Calculated properties

According to r²SCAN, the (110) surface of dicopper oxide in Pn-3m has a surface energy of 1.0 J/m2. At the r²SCAN level, the (0001) surface of CaTiTeO6 in P312 (remark: may be polar) shows a surface energy of 2.1 J/m2. At the r²SCAN level, the (010) surface of Co2O3 in Pbcn (no spin) shows a surface energy of 2.4 J/m2. According to r²SCAN, the (331) surface of Cs2MoSiN4 in F-43m has a surface energy of 0.9 J/m2. According to r²SCAN, the (120) surface of GeSi3C4 in Pmc21 has a surface energy of 2.4 J/m2. According to r2SCAN+rVV10, the (110) surface of tetragonal GeS2 in I-42d has a surface energy of 0.6 J/m2. At the r²SCAN level, the (112) surface of ZnPdIn2Te4 in I-42m shows a surface energy of 0.3 J/m2. According to r²SCAN, the (101) surface of Hg5CdS6 in Cm has a surface energy of 0.3 J/m2.